* ordered In0.5Sc0.5N (11-20) surface (space group P3m1, trigonal), film thickness 5.3 Å: DFT (PBEsol) surface energy 1.59 J/m2
* wurtzite gallium(III) antimonide (10-10) surface, film thickness 11.2 Å: DFT (PBEsol) surface energy 0.47 J/m2
* TiVO4 (titanium vanadium oxide) (space group Cmmm, orthorhombic), (010) face, film thickness 9.9 Å: DFT (PBE) surface energy 0.36 J/m2
* matlockite-type SrFBr (100) surface, film thickness 10.4 Å: r2SCAN meta-GGA surface energy 0.53 J/m2
* epsilon-InAu3 (100) surface, film thickness 7.0 Å: DFT (PBEsol) (remark: doubtful: it includes the strain energy of another functional's geometry) surface energy 1.03 J/m2
* Ni-Cu compound NiCu5 (space group C2/m, monoclinic), (010) face, film thickness 7.5 Å: SevenNet-0 (machine-learned potential) surface energy 1.56 J/m2
* SrBaNF (11-20) surface (space group R3m, rhombohedral), film thickness 7.7 Å: PBE+D4 (remark: doubtful: it includes the strain energy of another functional's geometry) surface energy 0.75 J/m2
* GaAgSeTe (11-20) surface (space group P3m1, trigonal), film thickness 3.8 Å: PBE+D3(BJ) (remark: doubtful: it includes the strain energy of another functional's geometry) surface energy 0.10 J/m2
* WC-type NbN (space group P-6m2), (11-20) surface, 4.4 Å film: PET-MAD-S 1.6 (machine-learned potential) surface energy 3.20 J/m2
* cobalt monophosphide (100) surface (space group Pnma, orthorhombic), film thickness 10.0 Å: SevenNet-l3i5 (machine-learned potential) surface energy 1.81 J/m2
* TaWN2 (space group P-6m2), (11-20) surface, 5.8 Å film: PET-OMat-S (machine-learned potential) surface energy 1.96 J/m2
* 3R-CaSi2 (space group R-3m), (11-20) surface, 7.6 Å film: r2SCAN meta-GGA surface energy 1.20 J/m2
* LiBeAs (lithium beryllium arsenide) (space group P4/nmm, tetragonal), (100) face, film thickness 11.3 Å: AM05 (remark: doubtful: it includes the strain energy of another functional's geometry) surface energy 0.80 J/m2
* YInN2 (yttrium indium nitride) (space group P4/mmm, tetragonal), (110) face, film thickness 4.8 Å: PET-OMAD-S (machine-learned potential) surface energy 0.90 J/m2
* HfTa2C3 (hafnium tantalum carbide) (space group Immm, orthorhombic), (001) face, film thickness 14.4 Å: DFT (PBEsol) (remark: doubtful: it includes the strain energy of another functional's geometry) surface energy 3.95 J/m2
* NiAs-type CrSb (space group P63/mmc), (10-10) surface, 7.0 Å film: DFT (PBE) surface energy 0.92 J/m2
* Rh2CdSn (space group Fm-3m), (110) surface, 6.8 Å film: DFT (PBEsol) surface energy 1.26 J/m2
* BiSrO2Cl (100) surface (space group Cmcm, orthorhombic), film thickness 8.5 Å: r2SCAN+D3(BJ) (remark: doubtful: it includes the strain energy of another functional's geometry) surface energy 1.16 J/m2
* chalcopyrite CGSe (110) surface, film thickness 4.0 Å: DFT (PBEsol) surface energy 0.37 J/m2
* magnesium monosulfide (10-10) surface (space group P63mc, hexagonal), film thickness 7.0 Å: DFT (PBE) surface energy 0.58 J/m2
* CsAuO (cesium gold oxide) (space group Cmcm, orthorhombic), (100) face, film thickness 11.6 Å: DFT (PBEsol) surface energy 0.22 J/m2
* carborundum (100) surface (space group Ama2, orthorhombic), film thickness 4.3 Å: optB86b-vdW (remark: doubtful: it includes the strain energy of another functional's geometry) surface energy 0.71 J/m2; vs lab value: SiC (phase not stated): mean surface energy = 2.8 J/m² (ceramic)
* manganese bismuthide (11-20) surface (space group P63/mmc, hexagonal), film thickness 8.6 Å: DFT (PBE) surface energy 0.73 J/m2
* NbW2Si6 (space group C2/m), (100) surface, 4.0 Å film: PET-MAD-S 1.6 (machine-learned potential) surface energy 1.83 J/m2